Calculated properties

Calculations on the aqueous species Pd(C2HO4)(H2O)3⁺ (square planar, singlet, ligand bound by 1 carboxyl O, protonated at carboxyl O; ligand, in any protonation state: oxalate) with B3LYP-D4/C-PCM with no outer waters yield a bond length from Pd to the ligand's carboxyl O of 2.001 Å, a shortest bond length from Pd to water of 2.035 Å and a longest bond length from Pd to water of 2.060 Å.